DFT results

With PET-OMat-S (machine-learned potential), we obtain for Ag5 Ni1 Sn2 (space group Pmmn) ((100) biaxial strain, ε = +1.6%) a ΔE vs. the undeformed cell of 2.402 meV per atom and an average in-plane normal stress (+ tensile, − compressive) of 1.286 GPa.
Calculations on SnGeHfSiO8 (space group Imm2) with r2SCAN meta-GGA yield a formation enthalpy of -2.45 eV/atom.
Calculations on α-elemental tin with WC yield a Poisson's ratio ν_H in the Hill approximation of 0.283, an empirically predicted hardness H_V of 3.280 GPa, an isotropic aggregate V_P of 3.592 km/s, a polycrystalline shear wave velocity of 1.978 km/s and an elastic Debye temperature θ_D of 199.7 K. Experimentally, it has a Debye temperature of 210 K (gray, calorimetric, low-temperature limit). Experimentally, Sn (I41/amd) has a transverse speed of sound of 1.7 km/s. Experimentally, Sn (bct, I41/amd) has a Vickers hardness of 5 kgf/mm² (annealed). Experimentally, Sn (phase not stated) has a longitudinal speed of sound of 3.32 km/s (plate (bulk) velocity). Experimentally, Sn (tetragonal, I41/amd) has a Poisson's ratio of 0.33 (298 K).
Calculations on C1 Ge1 Si2 (space group P-4m2) ((001) biaxial strain, ε_∥ = +2%, ε_⊥ = 0) with WC yield an electronic DOS in a window of about ±0.2 eV centered on the Fermi energy of 0.163 states/eV per atom.
With PET-MAD-S 1.6 (machine-learned potential), we obtain for V2Al5 (space group P4/mbm) (+1% biaxial strain in the (001) plane) a ΔE vs. the undeformed cell of 2.718 meV per atom and an average in-plane normal stress (+ tensile, − compressive) of 2.770 GPa.
With DFT (PBEsol), we obtain for Ag2 Br6 Se1 (space group Fm-3m) a mass density of 5.319 g/cm^3, an average nearest-neighbor distance of 2.739 angstrom, a lattice parameter a of 9.888 angstrom and an avg. NN distance at the Ag site (12 neighbors) of 3.496 angstrom.
With r²SCAN+rVV10, we obtain for S1 Se5 Sn6 (space group C2/m) a theoretical bandgap energy of 0.00 eV.
With r2SCAN meta-GGA, we obtain for Al2 Ge2 Y1 (space group P-3m1) (remark: doubtful: it includes the strain energy of another functional's geometry) a formation enthalpy of -0.49 eV/atom.
With HSE06 hybrid DFT, we obtain for Br1 Cl1 H4 Mn1 O2 (space group Cm) a maximum spin magnetic moment on a single atom of 4.598 μ_B.
With r2SCAN meta-GGA, we obtain for CuTi (space group Pm-3m) (on the lattice of CuZr) an average Fermi velocity of 3.496 10⁵ m/s and a maximum spin magnetic moment on a single atom of 0.770 μ_B.
Calculations on hexagonal MnFeP (space group P-62m) with r2SCAN meta-GGA yield a volume of 11.5 A^3/atom.
With r2SCAN meta-GGA, we obtain for GeSi3O8 (space group C2/m) an ε_s of 11.3.
With EAM (force field), we obtain for Al4 Mo1 Ti1 (space group Amm2) ((010) biaxial strain, ε = +2%) (remark: doubtful: it relaxed to a cell whose proportions differ from the given one's by over 8%) a volume of 17.5 A^3/atom.
Calculations on C2 Hf1 Zr1 (space group R-3m) with DFT (PBE) yield a formation enthalpy of -0.96 eV/atom.
With r²SCAN+rVV10, we obtain for Ag2 Cl1 F1 (space group P4/mmm) an average electron effective mass of 0.34 mₑ.
With WC, we obtain for C6 Ta5 Ti1 (space group Cmmm) a volume of 10.9 A^3/atom.
Calculations on Ge1 Si1 (space group P-3m1) with DFT (PBEsol) yield a volume of 21.3 A^3/atom.
Calculations on Cr1 F2 O2 Sn1 (space group C2/c) with PBE+U yield a lattice parameter a of 12.17 angstrom, a length of lattice vector b of 4.963 angstrom, a unit cell dimension c of 5.781 angstrom and an angle between the a and c axes of the conventional cell of 98.30 °.
Calculations on HfZrMo2N4 (space group Pmm2) (+2% biaxial strain in the (001) plane) with PBE+SOC yield an electronic DOS in a window of about ±0.2 eV centered on the Fermi energy of 0.309 states/eV per atom.
With r2SCAN meta-GGA, we obtain for a sheet of CaZnCl4 an E_vac − E_CBM of 3.62 eV.
Calculations on beta-NaFeO2-type magnesium silicon nitride (ε_[100] = +2%, uniaxial) with DFT (PBEsol) yield an average electron effective mass of 0.35 mₑ.
Calculations on Cd1 Te2 Zn1 (space group P-4m2) ((110) biaxial strain, ε = -1.2%) with DFT (PBEsol) yield a volume of 30.6 A^3/atom.
With DFT (PBEsol), we obtain for SnGeSi14 (space group P-42m) (+1.5% uniaxial strain along [001]) a ΔE vs. the undeformed cell of 1.637 meV per atom and a uniaxial stress (tension positive) of 1.702 GPa.
With r²SCAN+D3(BJ), we obtain for Bi1 Sb1 Se2 Te1 (space group R3m) ((0001) biaxial strain, ε = +0.75%) a ΔE vs. the undeformed cell of 0.820 meV per atom and an average in-plane normal stress (+ tensile, − compressive) of 0.611 GPa.